First-principles data

compound, space group, system, method, calculated widest gap near the Fermi level [eV], calculated gap between filled and empty levels [eV]
CdAl2O4 (cadmium aluminate), I41/amd, -, DFT-PBE, 2.670, 2.670
CaBe2CS, P3m1, under +1.2% of biaxial strain in the (0001) plane (on the ordered crystal's own axes), DFT-PBEsol, 1.210, 1.210
BaSrCd4P4, C2/m, "neutral Cu interstitial, 30-atom cell", r²SCAN+D4, 0.803, 0.000
HfZrSi2O8, I-4, -, DFT (LDA), 4.174, 4.174